Calculated properties

1. uncovered (110) surface of SnO2 with the rutile structure, ordered monolayer of the alcohol C10H5F17O (R-OH → RO* + H*, R = 1H,1H,2H,2H-perfluorodecyl, H* on a surface anion): rev-vdW-DF2 (remark: this kind of calculation missed its lab check; sensitive to the slab's thickness) coverage Γ of lowest E per molecule (tested at 1.86, 2.33 and 3.11) 1.86 molecules/nm²